Computed values

Q: What does r2SCAN+rVV10 give for iron substituting for nickel (Fe(Ni)) in NiIn2Te4 (I-4) (1 of 5 replaced) (remark: doubtful: it includes the strain energy of another functional's geometry)?
A: The substitution energy is -1.19 eV.

Task: estimate the hybrid DFT (HSE06) result for silver substituting for gold (Ag(Au)) (site 1 of 2) in AuIn2 (P31m) (1 of 9 replaced) (remark: doubtful: it includes the strain energy of another functional's geometry).
Answer: substitution energy 0.61 eV

Q: What does r2SCAN+rVV10 give for aluminum substituting for boron (Al(B)) in Ba4B2N4O (Cmce) (1 of 8 replaced) (remark: doubtful: it includes the strain energy of another functional's geometry)?
A: The substitution energy is 3.55 eV.

Q: What does DFT-PBEsol give for zinc substituting for cobalt (Zn(Co)) in TaNbCo (Fmmm) (1 of 12 replaced)?
A: The substitution energy is 1.11 eV.

Task: estimate the DFT-PBEsol result for germanium substituting for aluminum (Ge(Al)) in Ag7Al (Fm-3m) (1 of 4 replaced).
Answer: substitution energy 0.65 eV

Task: estimate the N12 result for niobium substituting for hafnium (Nb(Hf)) in HfTi3Al2 (P-3m1) (1 of 6 replaced) (remark: doubtful: it includes the strain energy of another functional's geometry).
Answer: substitution energy 0.10 eV

Q: What does BEEF-vdW give for palladium substituting for silver (Pd(Ag)) in Sr4Ag (R-3m) (1 of 7 replaced) (remark: doubtful: it includes the strain energy of another functional's geometry)?
A: The substitution energy is -1.14 eV.

Task: estimate the MACE-MPA-0 (machine-learned potential) result for tellurium substituting for phosphorus (Te(P)) (4-fold site) in Y2Ir4CuP3 (P-4m2) (1 of 12 replaced).
Answer: substitution energy 1.43 eV

Q: What does PET-OMat-S (machine-learned potential) give for indium substituting for strontium (In(Sr)) in orthorhombic strontium zirconium oxide (Pnma) (1 of 8 replaced)?
A: The substitution energy is 5.03 eV.

Task: estimate the OFR2 result for Al substituting for Ti in D019 Ti3In (P63/mmc) (1 in 18) (remark: doubtful: it includes the strain energy of another functional's geometry).
Answer: substitution energy -0.19 eV

Task: estimate the r2SCAN+SOC result for bismuth substituting for hafnium (Bi(Hf)) (3-fold site) in Hf8C4N (R-3m) (1 of 16 replaced) (remark: doubtful: it includes the strain energy of another functional's geometry).
Answer: substitution energy 4.35 eV

Task: estimate the SCAN result for arsenic substituting for rhodium (As(Rh)) in WRh3 (P6_3/mmc) (1 of 18 replaced) (remark: doubtful: it includes the strain energy of another functional's geometry).
Answer: substitution energy 1.22 eV